DFT results

La4CuGa3 [P4/mmm] by r2SCAN -> maximum ρλ over the transport axes 24.5 ×10⁻¹⁶ Ω m²
HfN6Sc2Zr3 [C2/m, No. 12] by r2SCAN -> interband contribution to ε2 at 0.5 eV 25, interband contribution to ε2 at 0.75 eV 29, interband contribution to ε2 at 1 eV 12, interband contribution to ε2 at 1.25 eV 4.9, interband contribution to ε2 at 1.5 eV 2.5, interband contribution to ε2 at 2 eV 0.96
K2O6TaU [Fm-3m, No. 225] by HSE06 -> computed minimum direct band gap 3.79 eV
AlHfMo [Pnma, No. 62] by r2SCAN -> average volume of hafnium atoms by Bader partitioning 16.0 Å3, average volume of molybdenum atoms by Bader partitioning 21.8 Å3, average volume of aluminum atoms by Bader partitioning 15.2 Å3
Cl5FeTl [P-1, No. 2] by r²SCAN+U+rVV10 -> principal component of the electric field gradient at the iron site -3.33 ×10²¹ V/m², EFG asymmetry parameter η at the Fe site 0.76
Fr2Ga2O7Sb2 [P-3m1, No. 164] by r2SCAN -> avg. Bader charge (Fr) 0.88 e, avg. Bader charge (Ga) 1.96 e, avg. Bader charge (Sb) 1.84 e, avg. Bader charge (O) -1.34 e
GeSi2Sr2 [C2/m, No. 12] by r2SCAN -> D_calc 3.90 g/cc
GeSeS [P21/c] by r²SCAN+rVV10 -> shear modulus of elasticity 10.3 GPa, Young modulus 25.9 GPa, Poisson's ratio 0.25, D_calc 3.95 g/cc, hydrostatic bulk modulus 16.1 GPa, universal anisotropy 4.4; vs lab value: GeSeS (α): density 4 g/cm³
AsBeNaO4 [I-4, No. 82] by r2SCAN -> hull distance 0.0 meV/atom, cohesive energy Ec 4.81 eV per atom, D_calc 3.37 g/cc
Au2GaLa2 [P4/mbm, No. 127] by r2SCAN -> real permittivity ε′ at 633 nm -7.1, imaginary part of the dielectric function at 633 nm 17
Co5MnZn6 [Immm, No. 71] by r2SCAN -> principal component of the electric field gradient at the manganese site 4.63 ×10²¹ V/m², EFG asymmetry parameter η at the Mn site 0.00, absolute value of eQV_zz/h at the manganese nucleus 37.0 MHz, maximum manganese nuclear quadrupole resonance (NQR) frequency 11.1 MHz
Ge2Mn3Ni7 [I4/mmm, No. 139] by r2SCAN -> interband contribution to ε2 at 0.5 eV 76, interband contribution to ε2 at 0.75 eV 57, interband contribution to ε2 at 1 eV 36, interband contribution to ε2 at 1.25 eV 28, interband contribution to ε2 at 1.5 eV 24, interband contribution to ε2 at 2 eV 22
Pd6ScTl [P4/mmm, No. 123] by r2SCAN -> L* value 80, color coordinate a* 2, CIELAB yellow-blue coordinate b* -4, CIELAB chroma C* 5
cubic stannous telluride by r²SCAN+rVV10 -> real permittivity ε′ at 633 nm -37, imaginary part of the dielectric function at 633 nm 48
Al4CaLaPd2 [Amm2, No. 38] by r2SCAN -> D(EF) 0.56 per eV per atom
Ni4PdPt3 [P4mm, No. 99] by r2SCAN -> logarithmic volume derivative of the magnetic moment 0.77, hydrostatic bulk modulus 223 GPa